DFT (PBE) run on In3Ga3TeSe5 (Pm) (remark: doubtful) finished: energy relative to the composition-weighted average of InGaTe2 and InGaSe2 in their P2/m forms = 10.62 meV per atom
DFT (PBE) run on InGaTeSe (P2/m) (remark: doubtful: the cell and its end members may not have kept one structure) finished: energy relative to the composition-weighted average of InGaTe2 and InGaSe2 in their P2/m forms = 27.27 meV per atom